Calculated properties

| crystal | theory | surface energy σ [J m-2] |
|---|---|---|
| Nb4SiC3 MAX phase (20-21) | r2SCAN | 2.2 |